LAK on r2SCAN geometries run on amorphous In-Zn oxide (In:Zn = 1:3), Zn atom (bonded to 4 O at 1.96 to 2.10 Å) (the higher in coupling of 2 such), defect-free, quenched sample 4 (remark: such values missed their lab check; a learned potential made the glass; the sign means little, as η is near 1) finished: nuclear quadrupole coupling constant C_Q of ⁶⁷Zn = 18.5 MHz
LAK on r2SCAN geometries run on amorphous InGaZnO4 with a low mass density of 5.53 g cm⁻³, Zn atom (neighbours O at 1.95 and 2.02 Å; H at 1.75 Å; nearest metal In at 2.54 Å; 1.55 Å from the defect) at an O vacancy holding one H (charge -1; as H on metal; the missing O was bonded to 2 In, 1 Ga and 1 Zn; nearest metals Zn at 1.6 Å, In at 2.0 Å, In at 2.7 Å, Ga at 3.3 Å and Zn at 3.4 Å) (remark: such values missed their lab check; a learned potential made the glass; metals trap two of the electrons, and in HSE06 such forms are almost never as stable as charge +1; includes a lasting rearrangement of the glass) finished: nuclear quadrupole coupling constant C_Q of ⁶⁷Zn = 37.9 MHz, electric field gradient asymmetry parameter = 0.25
LAK on r2SCAN geometries run on amorphous In-Ga-Zn oxide (In:Ga:Zn = 1:3:2), Zn atom (bonded to 4 O; 3.99 Å from the defect) at an O vacancy (charge +2; the missing O was bonded to 1 In, 1 Ga and 1 Zn; nearest metals Zn at 2.4 Å, In at 2.9 Å, Ga at 3.2 Å, Ga at 3.3 Å and Ga at 3.4 Å) (remark: such values missed their lab check; a learned potential made the glass) finished: nuclear quadrupole coupling constant C_Q of ⁶⁷Zn = 37.9 MHz
HSE06 on r2SCAN geometries run on amorphous In-Ga-Zn oxide (In:Ga:Zn = 5:1:3), Zn atom (neighbours O at 1.88, 1.97, 1.98 and 2.17 Å; nearest metal In at 2.90 Å; 3.97 Å from the defect) at interstitial H (charge +1; as a hydroxyl; nearest metals In at 2.5 Å, In at 2.5 Å, In at 3.0 Å, In at 3.0 Å and In at 3.0 Å) (remark: such values missed their lab check; a learned potential made the glass) finished: nuclear quadrupole coupling constant C_Q of ⁶⁷Zn = 46.4 MHz, electric field gradient asymmetry parameter = 0.48
LAK on r2SCAN geometries run on amorphous In-Ga-Zn-O (In:Ga:Zn = 1:1:2), Zn atom (bonded to 4 O at 1.88 to 2.03 Å), melt-quench model no. 6, without defects (remark: such values missed their lab check; a learned potential made the glass) finished: nuclear quadrupole coupling constant C_Q of ⁶⁷Zn = -26.6 MHz
HSE06 on r2SCAN geometries run on amorphous In-Ga-Zn oxide (In:Ga:Zn = 5:1:6), Zn atom (bonded to 4 O; 3.64 Å from the defect) at an O vacancy holding one H (charge -1; as H on metal; the missing O was bonded to 2 In and 2 Zn; nearest metals In at 1.6 Å, In at 1.9 Å, In at 2.5 Å, Zn at 2.5 Å and Zn at 2.8 Å) (remark: such values missed their lab check; a learned potential made the glass; it may ionize in a larger cell; metals trap two of the electrons, and in HSE06 such forms are almost never as stable as charge +1; includes a lasting rearrangement of the glass) finished: nuclear quadrupole coupling constant C_Q of ⁶⁷Zn = 14.3 MHz
r2SCAN meta-GGA run on amorphous In-Ga-Zn-O (In:Ga:Zn = 2:1:1), Zn atom (bonded to 4 O; 2.56 Å from the defect) at interstitial H (charge -1; as a hydroxyl; nearest metals Zn at 2.5 Å, Zn at 2.6 Å, In at 2.6 Å, In at 2.8 Å and Ga at 2.8 Å) (remark: such values missed their lab check; a learned potential made the glass; metals trap two of the electrons, and in HSE06 such forms are almost never as stable as charge +1; includes a lasting rearrangement of the glass; the sign means little, as η is near 1) finished: nuclear quadrupole coupling constant C_Q of ⁶⁷Zn = -9.5 MHz, electric field gradient asymmetry parameter = 0.97
r2SCAN meta-GGA run on amorphous In-Ga-Zn oxide (In:Ga:Zn = 2:1:2), Zn atom (bonded to 3 O and 1 H; to 4 O without the defect; 1.73 Å from the defect) at an O vacancy holding two H (charge +2; as one H on metal and a hydroxyl; the missing O was bonded to 1 In, 1 Ga and 2 Zn; nearest metals Zn at 1.8 Å, Zn at 2.0 Å, Ga at 2.2 Å, In at 2.9 Å and Zn at 3.3 Å) (remark: such values missed their lab check; a learned potential made the glass) finished: nuclear quadrupole coupling constant C_Q of ⁶⁷Zn = 10.6 MHz, electric field gradient asymmetry parameter = 0.66
HSE06 on r2SCAN geometries run on amorphous oxide of Ga and Zn in the atomic ratio 1:2, Zn atom (bonded to 4 O at 1.94 to 2.16 Å), melt-quench model no. 1, without defects (remark: such values missed their lab check; a learned potential made the glass) finished: nuclear quadrupole coupling constant C_Q of ⁶⁷Zn = -12.6 MHz